Computed values

Calculations on a random distribution of silicon vacancies in CoSi2 (Fm-3m) (4% of Si sites, equivalent to 2.9 per 100 total lattice sites) with GGA-PBEsol yield a typical spacing from one cobalt atom to the closest other cobalt atom of 3.67 Å, a typical nearest-neighbor distance from Co to Si of 2.28 Å and a typical spacing from one silicon atom to the closest other silicon atom of 2.59 Å.